DFT results

an orthorhombic (Pca2_1) Hf0.5Zr0.5O2(001) ferroelectric capacitor with W(110) electrodes at zero bias (8 cation planes thick, ordered alloy, bcc W strained to fit the film, abrupt single-domain model, polarization counted from cubic fluorite, with 1/2 O removed for each outermost cation at its top interface, polarized toward the top interface) was studied in PBEsol on r2SCAN+rVV10 geometries (remark: not checked against measurements), where its shift of the top interface's electron barrier from the stoichiometric interface's equals -0.74 eV.
Within TASK on r2SCAN+rVV10 geometries, a shorted capacitor of polar (Pca21) Hf0.5Zr0.5O2 (111) between Ru(0001) electrodes (6 cation planes thick, ordered alloy, hcp Ru strained to fit the film, abrupt single-domain model, polarization counted from cubic fluorite, with 1 O removed for each outermost cation at its top interface, polarized toward the top interface) (remark: not checked against measurements) is found to have a shift of the top interface's electron barrier from the stoichiometric interface's of -0.74 eV.
an orthorhombic (Pca2_1) Hf0.5Zr0.5O2(001) ferroelectric capacitor with Mo(110) electrodes at zero bias (t = 8 cation layers, cation-ordered, Mo (bcc) strained to lattice-match the film, abrupt monodomain model, P = 0 for cubic fluorite, upper interface with La on every outermost cation site and 1/2 V_O per site, P down (away from the upper interface)) was studied in r2SCAN+rVV10 (remark: not checked against measurements), where its shift of the top interface's electron barrier from the stoichiometric interface's equals 0.62 eV.